At the r²SCAN+rVV10 level, a surface O atom (bonded to H and In, and to Al of the adsorbate; 0.3 Å above the adsorbate-free surface's top heavy atom) beside the adsorbed product of the step O-AlEt2* + H2O → O-AlEt(OH)* + C2H6 (earlier: AlEt3 monomer binds at O-H and loses Et as C2H6) on amorphous InGaZnO4 with a surface OH density of 6.9 nm⁻² (coverage 0.86 per nm²) (remark: one small patch, and a learned potential made the glass; the surface is metastable, as it has a lower form; the product may have lower forms) shows an interatomic distance between bonded O and H atoms of 0.96 angstrom, an interatomic distance between bonded O and In atoms of 2.18 angstrom and a length of the O-Al bond to the adsorbed species of 1.83 angstrom.
At the r²SCAN+rVV10 level, an O atom (in C10H26MoN3O; bonded to H and Mo; accepting 2 H bonds from O, donating an H bond to O) of the adsorbed product of the step O-Mo(NtBu)2(NMe2)* + H2O → O-Mo(NtBu)(NHtBu)(NMe2)(OH)* (earlier: Mo(NtBu)2(NMe2)2 binds at O-H and loses NMe2 as HNMe2) on α-cristobalite SiO2(101) with 4.9 single silanols per nm² (coverage 0.61 per nm²) (remark: the product may have lower forms) shows an interatomic distance between bonded O and H atoms of 0.97 angstrom, an interatomic distance between bonded O and Mo atoms of 2.13 angstrom, a shortest HB length r_HB (H to acceptor, accepted from O–H) of 1.60 angstrom, a H···A contact length of the donated hydrogen bond (A = O) of 1.95 angstrom and a vertical distance above the highest heavy atom of the adsorbate-free surface of 0.6 angstrom.
At the r²SCAN+rVV10 level, a surface O atom (bonded to H and 2 La, and to Ta of the adsorbate; donating an H bond to O; 0.1 Å below the adsorbate-free surface's top heavy atom) beside the adsorbed product of the step O-H* + O-Ta(NMe2)4* → (O)2Ta(NMe2)3* + HNMe2 (earlier: Ta(NMe2)5 binds at O-H and loses NMe2 as HNMe2) on hydroxylated hexagonal La2O3(0001), with 10.0 OH per nm² (coverage 0.83 per nm²) (remark: one of several forms of this termination; the surface is metastable, as it has a lower form; the product may have lower forms) shows an interatomic distance between bonded O and H atoms of 0.96 angstrom, a shortest O–La bond length of 2.48 angstrom, a longest O–La bond length of 2.57 angstrom, a length of the O-Ta bond to the adsorbed species of 2.18 angstrom and a H···A contact length of the donated hydrogen bond (A = O) of 2.22 angstrom.